Computed values

diamond cubic Si [Fd-3m], Ga on Si's site next to In on Si's site, net spin 1 μB at charge -1 and 0 μB at charge -2 by HSE06 (remark: the pair isn't bound at some charges) → total mass-weighted distortion ΔQ (-1/-2) 1.68 amu^½ Å, largest single-atom relaxation between charge states -1 and -2 0.10 Å
hexagonal germania, nitrogen-on-oxygen substitution, spin-polarized, total moment 1 μB at charge state 0 and 0 μB at charge state -1 by HISS → total mass-weighted distortion ΔQ (0/-1) 2.63 amu^½ Å, largest single-atom relaxation between charge states 0 and -1 0.17 Å
beta-silicon nitride, technetium-on-silicon substitution, spin-polarized, total moment 1 μB at charge state 0 and 0 μB at charge state -1 by HISS → total mass-weighted distortion ΔQ (0/-1) 1.38 amu^½ Å, largest single-atom relaxation between charge states 0 and -1 0.11 Å
HZO [Pc, no. 7], silver-on-hafnium substitution, spin-polarized, total moment 1 μB at charge state 0 and 0 μB at charge state -1 by r2SCAN → total mass-weighted distortion ΔQ (0/-1) 2.14 amu^½ Å, largest single-atom relaxation between charge states 0 and -1 0.23 Å
zinc blende gallium phosphide [F$\bar{4}$3m, no. 216], nickel-on-gallium substitution, spin-polarized, total moment 2 μB at charge state -1 and 1 μB at charge state -2 by DD-r2SCAN → total mass-weighted distortion ΔQ (-1/-2) 1.90 amu^½ Å, largest single-atom relaxation between charge states -1 and -2 0.13 Å
wurtzite aluminum nitride, aluminum-on-nitrogen antisite defect, spin-polarized, total moment 0 μB at charge state +4 and 1 μB at charge state +3 by HISS (remark: the same atoms are lower as another defect; one charge is never the lowest (negative U); an unsure charge correction) → total mass-weighted distortion ΔQ (+4/+3) 5.11 amu^½ Å, largest single-atom relaxation between charge states +4 and +3 0.75 Å
monoclinic hafnia [P2$_1$/c, no. 14], pair made of a lutetium-on-hafnium substitution and a fluorine-on-oxygen substitution, 3-fold Hf-coordinated O site, mean distance 2.08 Å, total magnetic moment 1 μB for q = +1 and 0 μB for q = 0 by HSE06 → total mass-weighted distortion ΔQ (+1/0) 3.26 amu^½ Å, largest single-atom relaxation between charge states +1 and 0 0.17 Å
wurtzite gallium nitride [P6$_3$mc, no. 186], pair made of a vacancy on the gallium sublattice and an iron-on-gallium substitution, spin-polarized, total moment 3 μB at charge state +1 and 2 μB at charge state 0 by r2SCAN (remark: the spin is unsure; may be a broken-symmetry spin state) → total mass-weighted distortion ΔQ (+1/0) 1.22 amu^½ Å, largest single-atom relaxation between charge states +1 and 0 0.09 Å
C_Si near the 4H-SiC(1$\bar{1}$00)/SiO$_2$ interface, mixed C/O coordination (1 C, 3 O), 0.3 Å inside a-SiO$_2$ from interface 1 by HSE06 (remark: one site in one model; includes a wider rearrangement of the stack; involves a charge that breaks a bond of the interface's own; this method missed its lab check; includes rebonding) → mass-weighted distortion ΔQ (0/-2) 15.4 amu^½ Å
A-lanthana, iron-on-lanthanum substitution, net spin moment: 6 μB for charge +3, 7 μB for charge +2, metastable defect configuration for charge +3 by r2SCAN (remark: the same atoms are lower as another defect; may be a broken-symmetry spin state; the spin is unsure) → total mass-weighted distortion ΔQ (+3/+2) 2.50 amu^½ Å, largest single-atom relaxation between charge states +3 and +2 0.18 Å
diamond (carbon), pair made of a substitutional oxygen atom and a substitutional beryllium atom, spin-polarized, total moment 1 μB at charge state -1 and 0 μB at charge state -2 by HISS → total mass-weighted distortion ΔQ (-1/-2) 0.65 amu^½ Å, largest single-atom relaxation between charge states -1 and -2 0.15 Å
4H-SiC [P63mc], C on Si's site next to P on Si's site, on the quasi-cubic site of Si and the quasi-cubic site of Si, net spin 1 μB at charge 0 and 0 μB at charge -1 by HISS (remark: one charge is never the lowest (negative U)) → total mass-weighted distortion ΔQ (0/-1) 1.27 amu^½ Å, largest single-atom relaxation between charge states 0 and -1 0.29 Å